compound & symmetry & theory & maximum local moment m$_{max}$ [μ_B] & μ$_{0M}$ [T] & E(lowest non-FM order) − E(FM) [meV per magnetic atom] \\
\hline
FeGa$_{2}$Te$_{4}$ & I-4 & r2SCAN+rVV10 & 3.31 & 0.00 & -14.8 \\